First-principles data

DD-PBE0 on HSE06 geometries gives interstitial N in bixbyite In2O3 in Ia-3 (charge +1, spin 1, about C1 symmetry, nucleus: In with 5 O at 2.07 to 2.22 Å and 1 N at 2.42 Å, 2.42 Å from the atom with the most spin) a ¹¹⁵In nuclear quadrupole coupling constant of 138 MHz and a local spin population from Voronoi analysis of 0.019 electrons.